InGaN2 (P3m1)
functional: GGA-PBEsol
unit-cell edge length a: 3.354 Å
length of lattice vector c: 11.00 Å
mass per unit volume: 6.587 g cm⁻³
nearest-neighbor distance averaged over all atoms: 2.009 Å

NbTi3O8 (P2/m), +1% biaxial strain in the (010) plane
functional: GFN1-xTB (tight binding)
density of states within about 0.4 eV of the Fermi energy: 0.318 states/eV per atom
elastic strain energy: 1.167 meV atom⁻¹
mean in-plane normal stress in the tension-positive convention: 2.116 GPa